DFT results

Calculations on an In atom (with a share of the trapped electrons; neighbours O at 2.15, 2.23 and 2.40 Å; nearest metal Zn at 2.63 Å; 3.1 Å from the defect) at interstitial H (charge -1; as a hydroxyl; nearest metals Zn at 2.4 Å, Zn at 2.5 Å, Zn at 2.6 Å, In at 3.1 Å and Ga at 3.3 Å) in low-density amorphous structure of InGaZnO₄ at 5.24 grams per cubic centimetre with DFT-r2SCAN (remark: a learned potential made the glass; metals trap two of the electrons, and in HSE06 such forms are almost never as stable as charge +1; includes a lasting rearrangement of the glass) yield a sphere-projected s population difference for the same atom (defective minus defect-free) of 0.24.